formula	system	method	remark	incorporation energy with respect to bulk Sn [eV]	solution energy relative to a free Sn atom [eV]
extra Sn atom in porous OSG (SiCOH) with CH3:Si = 2:3	q = +1, midgap Fermi level, mean over the most stable site in each supercell	PBEsol on r2SCAN geometries	not checked against measurements; the glass is a bond-switching model	2.56	-1.00